Computed values

Compound	Symmetry	Theory	Average Fermi velocity [10⁵ m/s]
α-Ti	P6₃/mmc, No. 194	PBEsol	2.539